DFT results

When an Au atom occupying a Ga lattice site in β-Ga<sub>2</sub>O<sub>3</sub> (C2/m, No. 12) (Ga sublattice position coordinated by 6 O atoms, mean separation 2.00 Å, total spin magnetization 0 μB (charge state +2), 1 μB (charge state +1)) is calculated with DD-r²SCAN (remark: such values missed their lab check), the relaxation energy (charge +2, from the geometry of charge +1) is 1.37 eV, the Huang Rhys factor (charge +2, from the geometry of charge +1) is 25, the effective phonon energy (charge +2, along the +2/+1 configuration coordinate) is 50 meV, the relaxation energy (charge +1, from the geometry of charge +2) is 1.38 eV, the Huang Rhys factor (charge +1, from the geometry of charge +2) is 31 and the effective phonon energy (charge +1, along the +2/+1 configuration coordinate) is 40 meV.
When a single Au adatom at a square-microfacet (A-type) step on the Zr(0001) surface is calculated with transition-state theory on r²SCAN+rVV10 with PBEsol's prefactor (remark: this method missed its lab check on barriers; the slab's magnetism may be an artefact), the rate per path of hopping along the step's foot (25 °C) is 160000 s⁻¹, the rate per path of hopping along the step's foot (100 °C) is 4.1e+06 s⁻¹, the rate per path of hopping along the step's foot (250 °C) is 1.7e+08 s⁻¹ and the rate per path of hopping along the step's foot (400 °C) is 1.3e+09 s⁻¹.
We ran r²SCAN with half a core hole on an O atom (neighbours Ga at 1.82 Å (which has 4 O), Zn at 1.95 Å (4 O), Ga at 1.96 Å (3 O); 3.04 Å from the defect) at an O vacancy (charge 0; the missing O was bonded to 1 In and 2 Ga; nearest metals Ga at 1.5 Å, In at 1.7 Å, Ga at 2.5 Å, Zn at 3.3 Å and In at 3.4 Å) in InGaZnO<sub>4</sub> (amorphous, low density, 5.53 g/cm³) (remark: such values missed their lab check; a learned potential made the glass) and found that its shift of the onset of the O K-edge absorption (relative to the same atom without the defect) is -0.70 eV and its shift of the centroid of the O K-edge absorption (relative to the same atom without the defect) is 0.33 eV.
We ran HISS on a Hg atom occupying a Ti lattice site in rutile TiO<sub>2</sub> (P4<sub>2</sub>/mnm, No. 136) (M<sub>tot</sub> = 0 μ_B at q = +2, M<sub>tot</sub> = 1 μ_B at q = +1) (remark: one charge is never the lowest (negative U); depends on the cell's size; such values missed their lab check) and found that its vertical emission energy if radiative (electron capture at charge +2) is 1.63 eV and its vertical photoionization energy (electron release from charge +1) is 3.94 eV.